## Cd-doped 4H-SiC (P6₃mc, 3.0×10²¹ cm⁻³, 6.25% of C sites substituted), periodic array of neutral dopants, site beside 4 Si (hexagonal), at the undoped r2SCAN lattice, a competing form, moved to the site beside 4 Si (quasi-cubic), site symmetry 3m
r2SCAN results
remark: not checked against measurements
energy above the most stable configuration (3m site symmetry): 0.18 eV
average first-shell distance around cadmium: 2.322 angstrom
minimum nearest-neighbor bond length d$_{min}$ of Cd: 2.246 angstrom
maximum Cd–ligand bond length: 2.348 angstrom
displacement Δr of Cd relative to the host lattice site: 0.01 angstrom